Calculated properties

At the one-shot HSE06 on r2SCAN+rVV10 orbitals and geometries level, a free-standing (010) film of 6 cation layers cut from polar orthorhombic (Pca21) ZrO2 (polar axis c, with 2 H2O taken up on each face per 27 Å² cell) (remark: the same calculation in r2SCAN+rVV10 missed its lab check; the bare film is only metastable) shows an integral adsorption energy per H2O, starting from the uncovered film (negative for exothermic uptake) of -1.506 eV.
At the r2SCAN-D4/SMD//B3LYP-D4 level, aqueous Si-O bond rupture in the Si(NH2)3-OSiH3 cluster model of Si oxynitride with H2F3⁻ as the etching species (3 additional explicit water molecules, 1 M etchant, associative mechanism) (remark: this method missed its lab check; the change with temperature is unreliable; probably overstates the barrier, as another protonated group would leave first) shows a log10 of the pseudo-first-order Eyring rate constant per bond in s⁻¹ at 80 °C and 1 mol/L etchant of 0.2.
According to r2SCAN+rVV10, the reaction Sn-O + H2 → Sn-H + H-O of one molecule with one Sn-O bond in glassy SnO2 (one site selected for a low-lying transition state and product, d(Sn–O) = 1.93 Å, ∠Sn–O–Sn = 128°, attacked Sn with 5 O neighbors, leaving O with 2 Sn) (remark: a learned potential made the glass; reducing the cations instead may be far more favourable; the attacked bond doesn't fully break) has a calculated transition-state band gap at Γ of 1.37 eV and a calculated cell bandgap at the Γ point after the reaction of 1.40 eV.
At the DFT-HSE06 level, the (Si_Hf–Si_Hf) defect complex in monoclinic hafnium(IV) oxide (charge +1, spin 1/2, about C1 symmetry, nucleus: Si with 5 O at 1.70 to 1.89 Å, part of the defect, 1.75 Å from the atom with the most spin) (remark: the isotropic part lacks core polarization) shows a ²⁹Si isotropic hyperfine coupling constant of 18.2 MHz and an A_dip(²⁹Si) (A∥ = A_iso + 2A_dip) of -0.62 MHz.
According to HISS, the near-interface indium dangling bond (backed by two phosphorus atoms and one oxygen atom) in a stack of Al2O3 on indium-terminated InP(001) (0.4 Å into the InP from interface 2, the lower cation-terminated (001) face of InP against Al2O3, total charge +1, reaction: In-H + H on an anion → bare In + H2) (remark: one path at one site in one model; the atom ends bonded to another, not bare; not checked against measurements) has an EFS relative to isolated DB⁰ + H2(g) + h⁺ at the InP VBM of -1.81 eV.
According to DFT-r2SCAN, an O atom (bonded to 1 Ga and 3 Zn at 1.88 to 2.07 Å) in amorphous ternary oxide containing gallium and zinc in a mole ratio of 1 to 5 (sample 6, generated by quenching, no defect introduced) (remark: such values missed their lab check; a learned potential made the glass; the sign means little, as η is near 1) has a ¹⁷O quadrupolar coupling constant C_Q of 2.85 MHz and a ηQ of 0.97.
According to r2SCAN-D4/SMD//B3LYP-D4, Si-Ge bond breaking by H2O, with assistance from H3PO4, in the water-solvated Si(GeH3)2(OH)-GeH3 cluster model of SiGe (3 more waters included explicitly, 1 mol dm⁻³ etchant, proceeds directly with no adduct) (remark: this method missed its lab check; ωB97M-V's barriers for Ge and SiGe are far above those from measured etch rates) has an activation free energy at 25 °C (largest rise from the reactants or any earlier minimum) of 94.4 kJ/mol and a log10 of the pseudo-first-order Eyring rate constant per bond in s⁻¹ at 25 °C and 1 mol/L etchant of -3.8.
At the binary-encounter-Bethe (BEB) theory on G0W0 levels//ωB97X-D3(BJ) level, gaseous Y(OAc)3 (name: tris(acetato)yttrium) (remark: not checked against measurements) shows a total electron ionization cross section at 12 eV of 0.317 Å², a total electron ionization cross section at 15 eV of 2.26 Å², a total electron ionization cross section at 20 eV of 7.48 Å², a total electron ionization cross section at 30 eV of 15.9 Å², a total electron ionization cross section at 50 eV of 24.0 Å² and a total electron ionization cross section at 70 eV of 26.6 Å².
According to r2SCAN+rVV10 on rescaled rev-vdW-DF2 geometries, O at a subsurface interstitial site of Si-terminated PtSi(011) (in the b < a < c setting, O surface density 1.3 atoms/nm², most stable site in the first 2.37 Å below the surface) (remark: the same calculation in rev-vdW-DF2 missed its lab check on pure metals; metastable, as a structure with a displaced host atom lies lower) has an absorption energy (O referenced to gas-phase H2O − H2, negative = exothermic) of 1.14 eV.
According to LDA on r2SCAN+rVV10 geometries, a free-standing (011) film of 8 cation layers cut from polar orthorhombic (Pca21) Hf0.5Zr0.5O2 (polar axis c, Hf and Zr in alternate planes, at +1.5% biaxial strain, bare) (remark: not checked against measurements) has a relative energy of the identically strained bulk counterpart (unstrained monoclinic P21/c bulk taken as zero) of 80.7 meV per cation.
According to r2SCAN+rVV10, the etch reaction NiF2(s) + pyridine(g) → NiF2(py)(g) (py = pyridine) of periodic bulk crystal of NiF2 (space group P42/mnm) has an overall reaction energy per removed atom of 1.99 eV.
According to binary-encounter-Bethe (BEB) theory on G0W0 levels//ωB97X-D3(BJ), gaseous LaH(OiPr)2 (name: hydridodiisopropoxolanthanum) (remark: not checked against measurements) has a total electron ionization cross section at 70 eV of 28.4 Å², a total electron ionization cross section at 100 eV of 27.6 Å², a total electron ionization cross section at 200 eV of 21.8 Å², a total electron ionization cross section at 500 eV of 12.8 Å² and a total electron ionization cross section at 1000 eV of 7.74 Å².